Computed values

4H-SiC (P6$_{3}$mc), substitutional Cl on the C site paired with substitutional Ti on the Si site, 4H polytype, charge +1, spin 1, on the quasi-cubic site of C and the quasi-cubic site of Si, about Cs symmetry, nucleus: Ti with 4 C at 1.96 to 2.38 Å, 1 Cl at 2.41 Å and 1 Si at 2.63 Å, part of the defect and with the most spin
functional: PBEsol on HSE06 geometries
remark: transition-metal guests' couplings missed their lab check; the ground state is unsure; much of the isotropic part may be the PAW potential's error; the orbital term is left out, and may be large
A$_{iso}$(⁴⁷Ti): 11.8 MHz

Ga-Zn-O in the amorphous phase (Ga:Zn at. ratio 1:2), O atom (bonded to 1 Ga and 2 Zn; to 1 Ga and 3 Zn without the defect; 3.02 Å from the defect) at an O vacancy holding one H (charge -1; as H on metal; the missing O was bonded to 1 Ga and 3 Zn; nearest metals Zn at 1.8 Å, Zn at 1.9 Å, Zn at 1.9 Å, Ga at 2.3 Å and Zn at 3.2 Å)
functional: LAK on r2SCAN geometries
remark: such values missed their lab check; a learned potential made the glass; metals trap two of the electrons, and in HSE06 such forms are almost never as stable as charge +1
¹⁷O NMR quadrupolar coupling parameter C_Q: 4.03 MHz

Cl diffusion along the Σ5(210)[001] STGB in fcc Cu
functional: PBEsol
remark: the same calculation in r2SCAN missed its lab check
ΔE$_{sub}$ of Cl relative to the most stable Cl state there: 0.06 eV
energy of the Cl–vacancy complex on Cu sites above the most stable Cl configuration there: 0.00 eV
ΔE$_{int}$ for Cl (interstitial or interstitialcy, relative to the most stable Cl state there): 0.29 eV

substitutional Pt on the Si sublattice with added H, close to the interface of SiO$_{2}$ on Si(001) (model 3), 3.4 Å into the Si from interface 1
functional: r2SCAN
remark: one site in one model; not checked against measurements
binding energy of H relative to a free H atom (positive if bound), charge state +1 before and after binding: 2.53 eV
binding energy of H relative to a free H atom (positive if bound), charge state -1 before and after binding: 2.63 eV
binding energy of H relative to a free H atom (positive if bound), charge state -2 before and after binding: 2.66 eV
E$_{bind}$ (isolated H atom reference, E$_{F}$ = E$_{VBM}$(Si), > 0 if bound): 2.35 eV
binding energy referenced to a single H atom in vacuum (Fermi level midway between the Si VBM and CBM, positive for exothermic binding): 2.39 eV
energy required to remove H as a free atom with E$_{F}$ at the bottom of the Si conduction band: 2.63 eV

hexagonal GeO$_{2}$, substitutional Al on the Ge site, net spin 2 μB at charge +1 and 1 μB at charge 0, in a metastable form at charge 0
functional: DD-r2SCAN
remark: such values missed their lab check
vertical photoluminescence energy for electron capture at charge +1: 4.28 eV
vertical defect-to-conduction-band transition energy, initial charge 0: 7.32 eV
vertical emission energy for radiative capture of a hole by the defect in charge state 0: 0.51 eV
vertical optical transition energy for hole ionization at q = +1: 3.54 eV

transition state for the gas-phase protolysis reaction Ta(CH$_{3}$)$_{3}$Cl$_{2}$ + N$_{2}$H$_{4}$ → Ta(NH$_{2}$NH)(CH$_{3}$)$_{3}$Cl + HCl, singlet path, step 2 of 2
functional: ωB97X-D3(BJ)
Ta-Cl bond length (bond that breaks during the reaction): 4.11 Å
Mayer bond order of the Ta–Cl bond broken in the reaction: 0.05
H-N bond length (bond that breaks during the reaction): 1.37 Å
Mayer bond order of the H–N bond broken in the reaction: 0.32
r_Ta–N (bond formed during the reaction): 2.10 Å
Ta-N Mayer bond order (bond formed by the reaction): 1.21

hexagonal La2O3 (P-3m1), N on O's site next to Si on La's site, charge +3, at a 4-fold site of O, C1 symmetry, local vibrational mode: the 4th highest of 5
functional: r2SCAN
fraction of the mode's kinetic energy on an O atom 1.63 Å from the defect's Si (larger fraction of 2 such atoms): 0.38
proportion of the vibrational mode's kinetic energy carried by an O neighbour 1.63 Å away from the Si of the defect (lesser share of 2 such neighbours): 0.35
proportion of the vibrational mode's kinetic energy localised on the silicon of the defect: 0.20
squared amplitude of the normalised mass-weighted eigenvector on one O atom at a distance of 1.65 Å from the defect Si: 0.04
polar angle θ of the displacement relative to c (defect Si): 90 degrees

polar orthorhombic (Pca21) HfO2 with Cr on 12.5% of the cation sites and compensating vacancies on 3.12% of the O sites, stress-free, one quasi-random Hf28Cr4O62 cell, uniform polarization reversal with the polar and spacer layers swapping roles
functional: PBEsol
remark: the same calculation in r2SCAN+rVV10 missed its lab check; another path to the same state is lower; real films switch at far lower fields
theoretical intrinsic coercivity from the steepest slope of the polarization-reversal path, forward: 16.4 MV/cm
backward-switching intrinsic E$_{c}$, from the steepest gradient of the energy–polarization path: 15.1 MV/cm

In_Ta substitutional defect in amorphous Cu$_{50}$Ta$_{50}$, mean over sites
functional: r2SCAN
remark: not checked against measurements; a learned potential made the glass; only 2 sites gave a value
substitution energy relative to bulk In and bulk Ta: 0.42 eV

Zr at the bcc Mo Σ19 (116)[1-10] symmetric tilt boundary, one solute atom per 0.61 nm²
functional: r2SCAN
remark: only its sign was checked against measurements
change in Griffith work of interfacial separation per solute atom (Rice-Wang, negative if embrittling), solute kept at the site where cleavage finds it: 0.67 eV
work of separation with solute minus that without, per area (solute not moved to another surface site after cleavage): 0.18 J/m²

excess K atom in non-crystalline ZnSnO$_{3}$, charge +1, Fermi level at mid-gap, mean over cells' lowest sites
functional: DD-PBE0 on r2SCAN geometries
remark: not checked against measurements; a learned potential made the glass
E$_{sol}$ (ref. free K atom): -2.94 eV

polar orthorhombic (Pca21) HfO2 with Y on 6.25% of the cation sites and compensating vacancies on 1.56% of the O sites, (001) film at -3% biaxial strain, one quasi-random Hf30Y2O63 cell, lowest unconstrained path found for polarization reversal in 32 formula units
functional: r2SCAN+rVV10
remark: not checked against measurements; the path passes a structure below both polar states
polarization reversal barrier: 26.3 meV per formula unit

beta-Si$_{3}$N$_{4}$, substitutional P on the Si site paired with substitutional Ti on the Si site, charge 0, spin 1/2, about C1 symmetry, nucleus: P with 4 N at 1.58 to 1.67 Å, part of the defect, 3.01 Å from the atom with the most spin
functional: PBEsol on HSE06 geometries
remark: the isotropic part lacks core polarization; in a test radical the isotropic part was over 25% off the all-electron value
isotropic ³¹P hyperfine coupling constant: 198 MHz
axial hyperfine parameter b of phosphorus-31 (with A∥ = a + 2b): 6.71 MHz

Au (Fm-3m), free-standing 1.19 nm thick (111) film, 5 atomic layers, with 6.8 F atoms/nm² adsorbed in an ordered layer on the top face, 300 K, current along [10-1]
functional: r2SCAN
remark: not checked against measurements
ballistic conductance normalised to width: 10.1 G₀/nm
Sharvin conductance per unit cross section G$_{Sh}$/A: 0.655 ×10¹⁵ S/m²
ballistic conductance per unit area normalised by its bulk value: 0.726
σ/σ$_{bulk}$ (same constant τ): 0.563
ballistic conductance normalized to the clean-film value in the same crystallographic direction: 0.702

Ag at the coincidence boundary between Cu (111) and W (110), substituting on the most open Cu site, one solute atom per 1.11 nm², matched at 10:8 surface cells, rotated by 5.3°, W strained by -0.3% and -2.3%
functional: r2SCAN
remark: not checked against measurements; an idealized interface, with no sites tried inside the W
energy of the segregated solute minus that of the solute on a substitutional site in bulk Cu: 0.11 eV

baddeleyite-type HfO$_{2}$, substitutional Nb on the Hf site paired with the H interstitial, net spin 1 μB at charge -1 and 2 μB at charge -2, in a metastable form at charge -1
functional: r2SCAN
remark: the pair isn't bound at some charges; this method missed its lab check
(-1/-2) CTL above the VBM: 3.97 eV
(-1/-2) CTL below the CBM: 0.61 eV

H_i in a-SnO$_{2}$, mean over samples
functional: HISS + transition-state theory with r2SCAN prefactors
remark: a learned potential made the glass; the activation energy is too high, to judge by measurements on In-Ga-Zn oxides
activation energy of the defect diffusion coefficient, charge +1, 100–400 °C: 1.32 eV

amorphous In-Zn oxide (In:Zn = 1:2), In atom (bonded to 6 O at 2.06 to 2.22 Å), defect-free, quenched sample 5
functional: LAK on r2SCAN geometries
remark: such values missed their lab check, which had only other elements; a learned potential made the glass
C_Q(¹¹⁵In): -158 MHz

gaseous ZnF2, name: zinc difluoride
functional: binary-encounter-Bethe (BEB) theory on G0W0 levels//ωB97X-D3(BJ)
remark: not checked against measurements
electron-impact TICS at 15 eV: 0.0759 Å²
electron-impact TICS at 20 eV: 0.899 Å²
electron-impact TICS at 30 eV: 2.44 Å²
electron-impact TICS at 50 eV: 4.13 Å²
electron-impact TICS at 70 eV: 4.89 Å²
electron-impact TICS at 100 eV: 5.32 Å²

second transition state in the aqueous cleavage of the Si-O bond of Si(CH3)(OH)2-OH (a cluster model of a low-k organosilicate) by OH⁻, 3 further explicit waters, etchant at 1 mol/L, associative path; at this point: Si-O breaks
functional: B3LYP-D4/C-PCM
Si–O(leaving group) distance: 2.386 Å
magnitude of the imaginary wavenumber: 168 cm-1

amorphous In-Zn oxide (In:Zn = 1:1), In atom (bonded to 6 O; 2.87 Å from the defect) at interstitial H (charge -1; as a hydroxyl; nearest metals In at 2.6 Å, Zn at 2.6 Å, In at 2.6 Å, In at 2.9 Å and Zn at 2.9 Å)
functional: r2SCAN
remark: not checked against measurements; a learned potential made the glass; metals trap two of the electrons, and in HSE06 such forms are almost never as stable as charge +1; includes a lasting rearrangement of the glass; without the cell's charged background, about 0.2 eV higher per unit of positive charge; with the core hole its sign may differ
initial-state In 1s core-level binding energy shift relative to the In average in the defect-free film: 0.07 eV
In 1s BE shift (initial state only, same atom, defective minus pristine): 0.17 eV

Ru(EtCp)2 adsorbed on Ru(0001) precovered with 7.5 CO per nm², 1.59 nm² cell
functional: rev-vdW-DF2
q$_{ads}$ (Bader): 0.41 e
adsorbate-induced work function change: -1.33 eV
largest harmonic frequency of the adsorbed species: 3155 cm-1

In-Zn-O in the amorphous phase (In:Zn at. ratio 5:1), In atom (bonded to 5 O; 3.67 Å from the defect) at an O vacancy (charge +2; the missing O was bonded to 1 In and 2 Zn; nearest metals Zn at 2.0 Å, Zn at 2.1 Å, In at 2.3 Å, Zn at 3.2 Å and In at 3.6 Å)
functional: r2SCAN
remark: such values missed their lab check, which had only other elements; a learned potential made the glass
C_Q(¹¹⁵In): 371 MHz
quadrupolar asymmetry: 0.31

CH$_{3}$CCHCCH$_{2}$/RuAl(100) (Al-terminated, Al precoverage 7.4 nm⁻²), 1.07 nm² cell
functional: RPBE//rev-vdW-DF2
remark: the same calculation in rev-vdW-DF2 missed its lab check on clean surfaces
formation energy referenced to gas-phase CH$_{4}$ and H$_{2}$: 6.36 eV
E$_{ads}$ − E$_{ads}$(clean surface), positive if weaker: 0.13 eV

a-InGaZnO (In:Ga:Zn = 3:1:2), O atom (bonded to 2 In and 2 Zn; 2.70 Å from the defect) at interstitial H (charge -1; as H on metal; nearest metals In at 1.8 Å, Zn at 2.0 Å, Ga at 2.7 Å, In at 2.8 Å and Zn at 2.9 Å)
functional: HSE06 on r2SCAN geometries
remark: such values missed their lab check; a learned potential made the glass; usually not the lowest form at this charge; includes a lasting rearrangement of the glass
¹⁷O NMR quadrupolar coupling parameter C_Q: 2.56 MHz

Ga-Zn-O in the amorphous phase (Ga:Zn at. ratio 5:1), Ga atom (bonded to 4 O; 2.54 Å from the defect) at interstitial H (charge +1; as a hydroxyl; nearest metals Ga at 2.4 Å, Ga at 2.5 Å, Ga at 2.5 Å, Zn at 3.0 Å and Ga at 3.1 Å)
functional: HSE06 on r2SCAN geometries
remark: such values missed their lab check; a learned potential made the glass
⁷¹Ga QCC (C_Q): 24.6 MHz

the aqueous cleavage of the Y-O bond of YCl2(H2O)-OY(OH)2(H2O) (a cluster model of Y2O3) by H2O2 (keeping its O-O bond), 3 further explicit waters, etchant at 1 mol/L, a path on which the metal first binds the new group
functional: ωB97M-V/SMD//B3LYP-D4
remark: this method missed its lab check; includes the metal's uptake of water; the metal may hold too few waters; forms with a further bridge, which can be much lower, were left out
Gibbs free energy of the first transition state (Y-O bond formation) relative to the separated reactants at 25 °C: -85.2 kJ mol⁻¹
free energy of intermediate 2, with the bond unbroken and a new non-aqua ligand on the metal centre, relative to the isolated reactants at 25 °C: -126.0 kJ mol⁻¹
free energy of the third transition state (Y-O bond breaking with hydrogen transfer) with respect to the isolated reactants at 25 °C: -76.3 kJ mol⁻¹
relative free energy of the product complex (PC) at 25 °C, with the sum of the isolated reactants set to zero: -88.7 kJ mol⁻¹

pristine β-Ga$_{2}$O$_{3}$(010), surface Ga atom (bonded to 4 O; 0.7 Å below the adsorbate-free surface's top heavy atom) beside intact adsorbed MoF6, coverage 0.73 per nm²
functional: r2SCAN+rVV10
remark: the surface is metastable, as it has a lower form; partly dissociated, with a bond stretched by over 18%; at best metastable, as a reacted form is lower; a bond of the surface opens
Ga-O bond length (min): 1.80 Å
length of the longest gallium–oxygen bond: 2.09 Å

gas-phase proton-transfer reaction Zr(NH$_{2}$)$_{2}$Cl$_{2}$ + NH$_{3}$ → Zr(NH$_{2}$)$_{3}$Cl + HCl
functional: collision-limit rate theory on PBE0-D3(BJ)//ωB97X-D3(BJ)
remark: the same calculation in ωB97M-V missed its lab check on rates; no saddle was found, and the real rate may be far lower
log10 of an upper bound on the high-pressure-limit rate coefficient in cm³ molecule⁻¹ s⁻¹ at 100 °C: -23.4
log10 of an upper bound on the high-pressure-limit rate coefficient in cm³ molecule⁻¹ s⁻¹ at 200 °C: -20.4
log10 of an upper bound on the high-pressure-limit rate coefficient in cm³ molecule⁻¹ s⁻¹ at 300 °C: -18.4
log10 of an upper bound on the high-pressure-limit rate coefficient in cm³ molecule⁻¹ s⁻¹ at 400 °C: -17.0

distorted cubic TaN(100) without adsorbates, Cl atom (bonded to Si, and to Ta of the surface; Cl-Si 2.28 Å, Cl-surface Ta 2.62 Å; one of 2 alike) of intact adsorbed Si2Cl6, coverage 0.65 per nm²
functional: r2SCAN ΔSCF on r2SCAN+rVV10 geometries
remark: not checked against measurements; the thin slab distorts; the surface is metastable, as it has a lower form; partly dissociated, with a bond stretched by over 18%; the slab is probably too thin, so it may be 0.4 eV off
Cl 2p3/2 BE shift (after adding the work function of the surface without adsorbates, reference: Cl attached to Si in Si$_{2}$Cl$_{6}$ vapor): -3.22 eV
Cl 2p3/2 BE shift, initial-state part (adsorbate-free surface WF added, reference: Cl bonded to Si in gas-phase Si$_{2}$Cl$_{6}$): -0.72 eV
Cl 2p3/2 BE shift due to final-state effects, referenced to Cl bound to Si in Si$_{2}$Cl$_{6}$ vapor (WF of the adsorbate-free surface added to the BE): -2.50 eV

[B(C$_{6}$H$_{5}$O$_{7}$)(OH)]- in aqueous media, tetrahedral, singlet, ligand bound by 1 alcohol O and 2 carboxyl O, protonated at carboxyl O; ligand, in any protonation state: citrate
functional: B3LYP-D4/C-PCM with no outer waters
bond length between B and the ligand's alcohol O: 1.470 Å
minimum B–O_carboxyl bond distance: 1.503 Å
longest B–O(carboxyl) bond length: 1.543 Å
d(B–OH): 1.400 Å

Nb_2 adsorbed on the (2×1) O/W(110) surface with 0.50 ML O in triply coordinated sites, lowest form found, including any reaction with the surface
functional: PBEsol
remark: the same calculation in r2SCAN+rVV10 missed its lab check; it reacts with the surface, and a lower structure may well be missing; the program warned about an electronic state
average binding energy per atom of the supported cluster, free-atom reference (positive = bound): 7.44 eV